Simulation summary

- TaN (P-6m2), WC-type structure, in uniaxial strain normal to (0001), lateral lattice held: r2SCAN lowest phonon frequency (over a small supercell's wavevectors without the translations, negative if imaginary, at 12% tensile strain) 2.40 THz
- hexagonal gallium nitride (GaN) (P63mc), wurtzite structure, in biaxial tension in (11-20), equal strains in the plane, free along its normal: r2SCAN (remark: past the first instability in r2SCAN) lowest phonon frequency (over a small supercell's wavevectors without the translations, negative if imaginary, at 14% biaxial strain) 2.81 THz